First-principles data

LDA gives N4 Sc2 Ti3 (#164) (biaxially strained by +2% in the (0001) plane) a density of states within about 0.2 eV of the Fermi energy of 0.480 states/eV per atom.
HSE06 gives LaPdGaSi (Cmcm) a density of states within about 0.2 eV of the Fermi energy of 0.381 states/eV per atom, an arithmetic mean of the Voigt and Reuss shear moduli of 52.08 GPa, a VRH-averaged elastic modulus E of 132.8 GPa, a νH of 0.275, a longitudinal sound velocity vl (polycrystalline) of 4.912 km/s and a polycrystalline transverse sound velocity of 2.737 km/s.
PBEsol+SOC predicts that gamma′-TiCo₃ (uniaxially strained by +0.75% along [111]) has a density of states within about 0.2 eV of the Fermi energy of 1.342 states/eV per atom, a largest local magnetic moment (spin contribution) of 0.960 μB and a largest orbital moment magnitude on any atom of 0.049 μB.
r2SCAN gives Cu1 Ga1 Mn2 (#216) a density of states within about 0.2 eV of the Fermi energy of 0.452 states/eV per atom, a mean Fermi speed of 4.356 10⁵ m/s, a spin polarization near the Fermi level of -14.14 % and a largest local magnetic moment (spin contribution) of 3.664 μB.
TPSS predicts that Ag2 As2 Ba1 (#139) (uniaxially strained by +1.6% along [001]) has a density of states within about 0.2 eV of the Fermi energy of 0.407 states/eV per atom, a strain energy per atom of 0.817 meV atom⁻¹ and a uniaxial stress σ (positive in tension) of 0.704 GPa.
LDA predicts that MoP (P-6m2) (+3.6% shear strain between [11-20] and [0001]) has a density of states within about 0.2 eV of the Fermi energy of 0.378 states/eV per atom, a mean Fermi speed of 6.344 10⁵ m/s, a strain energy per atom of 10.65 meV atom⁻¹ and a shear stress σs of 6.781 GPa.
r2SCAN predicts that Lu5 S1 Se4 (#139) (biaxially strained by -1% in the (001) plane) has a density of states within about 0.2 eV of the Fermi energy of 0.329 states/eV per atom and an average of the two in-plane principal stresses (tension taken as positive) of -2.099 GPa.
PBEsol predicts that Ba2Cu4Zn3Ga (P-4m2) has a density of states within about 0.2 eV of the Fermi energy of 0.478 states/eV per atom.
r²SCAN+D3(BJ)+SOC predicts that C1 Sr3 (#67) (P = 1.5 GPa) has a density of states within about 0.2 eV of the Fermi energy of 0.977 states/eV per atom.
PBEsol gives Cs3In3As2 (R-3m) (remark: doubtful: the average over energy may be far from the value at the Fermi level itself, and can even change the other way) a density of states within about 0.2 eV of the Fermi energy of 1.122 states/eV per atom.
BEEF-vdW predicts that Bi1 Co2 O6 Sb1 (#148) (non-spin-polarized) has a density of states within about 0.2 eV of the Fermi energy of 0.692 states/eV per atom.
r2SCAN predicts that BaZnSn3 (I4mm) has a density of states within about 0.2 eV of the Fermi energy of 0.324 states/eV per atom.
r2SCAN gives Al5 Ir1 Ti4 (#123) a density of states within about 0.2 eV of the Fermi energy of 0.747 states/eV per atom, an arithmetic mean of the Voigt and Reuss shear moduli of 84.20 GPa, a VRH-averaged elastic modulus E of 209.0 GPa, an elastic stiffness c11 of 254.4 GPa, an elastic stiffness c12 of 62.73 GPa and an elastic stiffness c13 of 100.9 GPa.
MVS gives Se5 Sr1 Y4 (#166) (strained +0.75% in shear between [0001] and [11̄00]) a density of states within about 0.2 eV of the Fermi energy of 0.369 states/eV per atom.
r2SCAN gives C2 Ti1 Zr2 (#71) a density of states within about 0.2 eV of the Fermi energy of 0.502 states/eV per atom, an arithmetic mean of the Voigt and Reuss shear moduli of 102.3 GPa, a VRH-averaged elastic modulus E of 255.3 GPa, a νH of 0.247, a longitudinal sound velocity vl (polycrystalline) of 7.217 km/s and a polycrystalline transverse sound velocity of 4.183 km/s.
PBEsol gives V1 W8 (#139) a density of states within about 0.2 eV of the Fermi energy of 0.408 states/eV per atom.